{"formula": "Sc5Ni2Sn", "sg": "Fmmm, orthorhombic", "case": "Co at the Ni position, 1 in 8", "xc": "HSE06", "substitutional energy [eV]": 0.81}
{"formula": "CrB-type TaB", "case": "Cd at the Ta position, 1 in 14", "xc": "mBEEF", "remark": "doubtful: it includes the strain energy of another functional's geometry", "substitutional energy [eV]": 4.63}